DFT results

Te segregated at the Σ5 (310)[001] symmetric tilt grain boundary in fcc Ag (one solute atom per 1.07 nm²) was studied in RPBE (remark: the same calculation in r2SCAN missed its lab check), where its minimum segregation energy over all sites, relative to a substitutional site in bulk Ag (negative if bound) equals -0.47 eV.